DFT results

1. OH-terminated α-cristobalite SiO2(101) bearing 4.9 single Si–OH groups per square nanometer, surface O atom (bonded to Si, and to Hf of the adsorbate; 0.4 Å below the adsorbate-free surface's top heavy atom) beside the adsorbed product of the step O-Hf(NEtMe)3* + O → O-HfO(NEtMe)2* + NEtMe (earlier: Hf(NEtMe)4 binds at O-H and loses NEtMe as HNEtMe), adsorbed at a surface density of 0.61 × 10¹⁴ per cm²: r2SCAN ΔSCF on r2SCAN+rVV10 geometries (remark: its lab check passed, but had no case like this; the product may have lower forms) O 1s binding energy (referenced to the vacuum level of the adsorbate-free surface, calibrated to one measured line) 536.61 eV, ΔBE(O 1s) vs. the substrate peak -1.36 eV, O 1s initial-state shift vs. the substrate line -0.70 eV, core-hole screening contribution to the O 1s BE shift relative to the substrate signal -0.66 eV
2. hydroxylated monoclinic HfO2 (-111) facet with 2.3 terminal OH and 2.3 μ-OH groups per nm², surface O atom (bonded to 2 H and Hf; donating 2 H bonds to I; 0.1 Å above the adsorbate-free surface's top heavy atom) beside reacted SiI4 (split into I3Si (on Hf and O) and I (on Hf)), adsorbed at a surface density of 0.76 × 10¹⁴ per cm²: PBEsol ΔSCF on r2SCAN+rVV10 geometries (remark: its lab check passed, but had no case like this; other products may be lower) O 1s binding energy (referenced to the vacuum level of the adsorbate-free surface, calibrated to one measured line) 538.29 eV, ΔBE(O 1s) vs. the substrate peak 2.94 eV